Computed values

crystal  symmetry  system  functional  remark  result
Al4HfO10Ti  Amm2, No. 38  -  LDA  -  mean high-frequency relative permittivity 3.893; mean long-wavelength refractive index 1.973
CdLiNaS3SeSn  P1, No. 1  -  GGA-PBEsol  -  mean high-frequency relative permittivity 5.165; mean long-wavelength refractive index 2.273
AsBaCs2SbSr  Pmm2, No. 25  -  r²SCAN  -  mean high-frequency relative permittivity 5.689; mean long-wavelength refractive index 2.385
S4SeTeY4  C2/m, No. 12  -  GGA-PBEsol  -  mean high-frequency relative permittivity 6.885; mean long-wavelength refractive index 2.624
Cu2S4SiSr  I-42m, No. 121  under biaxial strain of +1.2% in the (001) plane  GGA-PBEsol  doubtful  mean high-frequency relative permittivity 7.505; mean long-wavelength refractive index 2.739
LaO10Pd4Y3  Pm, No. 6  -  r²SCAN  -  mean high-frequency relative permittivity 6.552; mean long-wavelength refractive index 2.560
cadmium gallate  P-42m, No. 111  under biaxial strain of -1.2% in the (001) plane  LDA  -  mean high-frequency relative permittivity 4.030; mean long-wavelength refractive index 2.007; birefringence Δn (ne − no) -0.031
AlBrH  Immm, No. 71  constrained to the TlHBr lattice  LDA  -  mean high-frequency relative permittivity 4.759; mean long-wavelength refractive index 2.182
Cl4KTl  I41/a, No. 88  -  r²SCAN  -  mean high-frequency relative permittivity 2.895; mean long-wavelength refractive index 1.701
Cd2GeN4Si  I-4, No. 82  -  PBEsol+U  -  mean high-frequency relative permittivity 6.219; mean long-wavelength refractive index 2.494; birefringence Δn (ne − no) -0.052
Ca5O6Sr  C2/m, No. 12  under biaxial strain of -1.5% in the (001) plane  r²SCAN+D4  -  mean high-frequency relative permittivity 3.539; mean long-wavelength refractive index 1.881
Br4Cs2O2Os  C2/m, No. 12  -  r²SCAN  -  mean high-frequency relative permittivity 2.984; mean long-wavelength refractive index 1.728